DFT results

Task: estimate the vdW-DF-C09 result for Sr4Ca4Mg3Ag (P1) (under 2 GPa pressure).
Answer: calculated band gap 0.00 eV

Task: estimate the HSE06 result for In2Ga4AlP7 (R3m).
Answer: calculated band gap 2.01 eV

Q: What does revM11 give for Au2Bi2O2SSe (P4mm) (on the lattice of Ag2Bi2O2SSe)?
A: The calculated band gap is 4.87 eV.

Task: estimate the r²SCAN+rVV10 result for KCaSbBr2Cl4 (C2).
Answer: calculated band gap 3.51 eV

Q: What does HSE03 give for Ti4IrNi3 (R-3m)?
A: The calculated band gap is 0.00 eV.

Q: What does BEEF-vdW give for Co3Sn2AgIn2 (R3m) (same cell size and shape as Co3Ni2AgIn2)?
A: The calculated band gap is 0.00 eV.

Q: What does vdW-DF2 give for Mo5Ir3Ni2 (Cm) (under 10 GPa pressure)?
A: The calculated band gap is 0.00 eV.

Task: estimate the AM05 result for Mg4S2SeTe (P3m1) (biaxial ε∥ = +1%, (0001) plane).
Answer: calculated band gap 1.57 eV

Task: estimate the TM result for CH4N2S (P4/nmm).
Answer: calculated band gap 4.08 eV

Q: What does DD-PBE0 give for Mg2ZnBN3 (P6_3/mmc) (-2.25% (0001) biaxial strain, out-of-plane dimension fixed)?
A: The calculated band gap is 2.56 eV.

Q: What does PBEsol give for Mn2FeCoNi2 (P3m1) (same cell size and shape as Mn2FePtNi2)?
A: The calculated band gap is 0.00 eV.

Q: What does HSE06@PBE give for SnGeSe2 (Pm) (-1.5% [010] uniaxial strain)?
A: The calculated band gap is 0.97 eV.

Task: estimate the r2SCAN result for TaW3S5Te3 (P3m1) (biaxial ε∥ = -1.5%, (0001) plane).
Answer: calculated band gap 0.00 eV

Q: What does HSE06@PBE give for TeBr (P-1) (same cell size and shape as TeI)?
A: The calculated band gap is 1.46 eV.

Q: What does HSE06 give for SrIn2CdCl6 (R3) (same cell size and shape as CaIn2CdCl6)?
A: The calculated band gap is 4.42 eV.

Q: What does DD-RSH-CAM give for Ba2ZnF6 (I4/mmm) (biaxial ε∥ = -1%, (110) plane)?
A: The calculated band gap is 10.86 eV.

Task: estimate the PBEsol result for Sc2Ni2Zn (Immm) (-2.25% (010) biaxial strain, out-of-plane dimension fixed).
Answer: calculated band gap 0.00 eV

Q: What does HSE06 give for Ir4P4Se3S (R3)?
A: The calculated band gap is 2.38 eV.

Q: What does HISS give for Ni2GaSnAl (P2_1/m)?
A: The calculated band gap is 0.00 eV.

Q: What does HSE06 give for Mn3Sn (P6_3/mmc) (under +1.2% shear between [0001] and [1-100])?
A: The calculated band gap is 0.00 eV.

Q: What does HSE06 give for PbCd2STe2 (Imm2) (biaxial ε∥ = +1%, (001) plane)?
A: The calculated band gap is 1.63 eV.

Task: estimate the revPBE0 result for C6H5N3OTe (P2_1) (under 6 GPa pressure).
Answer: calculated band gap 2.93 eV

Task: estimate the LAK result for Sc6CN2 (C2/m).
Answer: calculated band gap 0.00 eV

Task: estimate the HSE06 result for La2Ni2Au (Cmmm) (biaxial ε∥ = -2.4%, (001) plane).
Answer: calculated band gap 0.00 eV